Computed values

Crystal & Symmetry & Case & Functional & Remark & Computed largest gap near E_F [eV] & Computed highest occupied to lowest unoccupied eigenvalue gap [eV] \\
\hline
SnZnAg₂S₃Te & #1 & point defect P_Te, substituted fraction x = 1/4 & r2SCAN0 & doubtful & 1.513 & 1.513 \\
In₂Sc₃YN₆ & #164 & point defect Pb_In, substituted fraction x = 1/8 & r2SCAN meta-GGA & - & 1.169 & 0.000 \\
Nb2Mo2O11 & R-3m & Ta substituting for Mo, 1 in 4 & r2SCAN+D3(BJ)-ATM & - & 2.251 & 0.000 \\
Tl₃Cs₂Br₅ & #12 & neutral point defect Fᵢ, 30 atoms per supercell & r2SCAN meta-GGA & - & 3.084 & 0.000 \\